DFT results

monoclinic Na₄Mg₄Sb₃P (Cm) | HSE03 (remark: doubtful: it includes the strain energy of another functional's geometry) | ΔE_mix vs. P63mc NaMgP and P63mc NaMgSb: 21.45 meV atom⁻¹